Calculations on orthorhombic Cu2GeSSe2 (Cmc2_1) (+3.38% shear deformation between [100] and [010]) with DFT-HSE06 yield a theoretical minimum direct band gap of 1.132 eV, an E(ε) − E(0) of 2.158 meV atom⁻¹ and a shear stress τ of 0.988 GPa.

With HSE06+D3(BJ), we obtain for triclinic C14H22Cl2Cu2N4O2 (P-1) (under an applied pressure of 2 GPa) a theoretical minimum direct band gap of 1.462 eV.

With PET-MAD-S 1.6 (machine-learned potential), we obtain for MgLi2SiS2Se2 (C2) a bulk modulus B of 42 GPa.

With BEEF-vdW, we obtain for VGe (P213) a density of states within about 0.2 eV of the Fermi energy of 0.572 states/eV per atom.

With r2SCAN+rVV10, we obtain for trigonal HfS3TeZr (P3m1) a density of states within about 0.2 eV of the Fermi energy of 0.237 states/eV per atom.

Calculations on Co2Pt3Pd2 (C2/m) (no spin) with WC yield a density of states within about 0.4 eV of the Fermi energy of 1.943 states/eV per atom.

With DFT-HSE06, we obtain for trigonal GaIn3N3Sb (P3m1) (+0.5% uniaxial deformation along [0001]) a density of states within about 0.2 eV of the Fermi energy of 0.138 states/eV per atom.

With PET-MAD-S 1.6 (machine-learned potential), we obtain for Co2OS (I-42d) (remark: not the ground state; doubtful: it relaxed to a cell whose proportions differ from the given one's by over 8%; without LO-TO splitting) a highest-frequency Γ mode without LO–TO splitting of 522 cm⁻¹.